With PET-OMat-S (machine-learned potential), we obtain for the lead tin telluride PbSn4Te5 (R-3m) a shear modulus (VRH average) of 20.35 GPa, a Young's modulus (Voigt–Reuss–Hill average) of 52.11 GPa, a single-crystal elastic constant C11 of 65.42 GPa, a single-crystal elastic constant C12 of 19.63 GPa, a single-crystal elastic constant C13 of 32.93 GPa and a single-crystal elastic constant C33 of 54.43 GPa.
With MACE-MPA-0 (machine-learned potential), we obtain for intermetallic Pd2CuSn (I4/mmm) a shear modulus (VRH average) of 42.40 GPa, a Young's modulus (Voigt–Reuss–Hill average) of 114.7 GPa, a single-crystal elastic constant C11 of 169.6 GPa, a single-crystal elastic constant C12 of 94.96 GPa, a single-crystal elastic constant C13 of 118.8 GPa and a single-crystal elastic constant C33 of 167.3 GPa.